Within B3LYP-D4/C-PCM, the second transition state in the aqueous cleavage of the Sn-N bond of SnF3-NHSn(OH)3 (a cluster model of the oxidised surface of a nitride of Sn) by HF with H3O⁺ (3 further explicit waters, etchant at 1 mol/L, its parts already together, a path on which the metal first binds the new group; at this point: Sn-N breaks and H transfer) is found to have a Sn-N distance (bond to the leaving group) of 3.084 Å and a magnitude of the imaginary frequency of 72 cm-1.